DFT results

r2SCAN+rVV10 predicts that a free-standing (001) film of 6 cation layers cut from monoclinic (P21/c) Hf0.5Zr0.5O2 (Hf and Zr in alternate planes, 2×1 cell, bare, doped with 1 La for Hf and 1 F for O per 53 Å² cell, dopants in the second cation layer at the face with the lower vacuum level before doping) (remark: not checked against measurements) has a distance between the closest pair of La and F atoms of 2.38 Å and an avg. bond-vector change (far from dopants) of 0.04 Å.